Compound  Symmetry  Theory  Superconducting temperature by anisotropic Eliashberg theory [K]  observed
CaCd2  P63/mmc  anisotropic Eliashberg theory in PBEsol  0.0  -
cubic MgAgBi  F-43m  anisotropic Eliashberg theory in PBEsol  0.0  -
CuAl2-type Ta2Ni  -  anisotropic Eliashberg theory in PBEsol  2.6  superconducting temperature = 0.9 K (C16)
rhombohedral silver indium selenide (AgInSe2)  R-3m  anisotropic Eliashberg theory in PBEsol  4.7  -
Nb5W  Cmmm  anisotropic Eliashberg theory in PBEsol  7.7  -
tetragonal Hf2NbIn  P4/mmm  anisotropic Eliashberg theory in PBEsol  3.6  -
trigonal Pa2O2N  P-3m1  anisotropic Eliashberg theory in PBEsol  0.0  -
cubic LiSc2Os  Fm-3m  anisotropic Eliashberg theory in PBEsol  0.1  -
hexagonal Mo2AlB  P63/mmc  anisotropic Eliashberg theory in PBEsol  0.2  -
L12 CuAu3  -  anisotropic Eliashberg theory in PBEsol  0.0  -
tetragonal CaAlSi  I41md  anisotropic Eliashberg theory in PBEsol  6.6  CaAlSi (phase not stated): superconducting temperature = 8 K
rhombohedral La3Pd2Al7  R-3m  anisotropic Eliashberg theory in PBEsol  0.8  -
tetragonal CaPd2As2  I4/mmm  anisotropic Eliashberg theory in PBEsol  1.3  superconducting temperature = 1.27 K (ThCr2Si2 type, collapsed tetragonal)
C15 LaRh2  Fd-3m  anisotropic Eliashberg theory in PBEsol  0.0  -
SrAlSi  P63/mmc  anisotropic Eliashberg theory in PBEsol  3.0  SrAlSi (phase not stated): superconducting temperature = 5.1 K
hexagonal Ta3Re3Si2B  P-62m  anisotropic Eliashberg theory in PBEsol  2.9  -
rhombohedral Li2Cu3Si  R-3m  anisotropic Eliashberg theory in PBEsol  0.6  -
cubic IrCd4  Im-3m  anisotropic Eliashberg theory in PBEsol  0.7  -
trigonal Ac3Ir  P-3m1  anisotropic Eliashberg theory in PBEsol  1.1  -
Sr2Ge2Bi  Cmmm  anisotropic Eliashberg theory in PBEsol  1.7  -
cubic Li2PdP  F-43m  anisotropic Eliashberg theory in PBEsol  4.7  -
trigonal AuSbTe  P3m1  anisotropic Eliashberg theory in PBEsol  2.0  -
rhombohedral In2Pb4Sn  R-3m  anisotropic Eliashberg theory in PBEsol  5.6  -
tetragonal TiCuH  P4/mmm  anisotropic Eliashberg theory in PBEsol  0.3  -
SrRh2As2  I4/mmm  anisotropic Eliashberg theory in PBEsol  2.5  -
rhombohedral V3Re3OsSi  R-3m  anisotropic Eliashberg theory in PBEsol  0.0  -
tetragonal CaIr2Si2  I4/mmm  anisotropic Eliashberg theory in PBEsol  0.0  -
CsCl-type YbAg  -  anisotropic Eliashberg theory in PBEsol  0.0  -
trigonal NaAl2Ge2  P-3m1  anisotropic Eliashberg theory in PBEsol  1.1  -
Hf2PdH2  I4/mmm  anisotropic Eliashberg theory in PBEsol  5.0  -
TiCu4Au  F-43m  anisotropic Eliashberg theory in PBEsol  3.7  -
cubic NbRu2Be  Fm-3m  anisotropic Eliashberg theory in PBEsol  0.4  -